Computed values

a-SiO2 with a surface OH coverage of 4.1 per nm², bis(ethylcyclopentadienyl)ruthenium adsorbed on a full inhibitor layer of acetylacetone (enol) (bound by Hacac → C5H7O2* + H*; 0.7 per nm²), 1.45 nm² cell, gas at 10 Pa
functional: transition-state theory on HSE06-D3(BJ)//r2SCAN+rVV10
remark: not checked against measurements; one patch of a glass that a learned potential made; the slab has a lower form; with estimated vibrations
log10 of the equilibrium fractional coverage of the molecular (non-dissociated) precursor state at 250 °C, ignoring its reactions: -4.2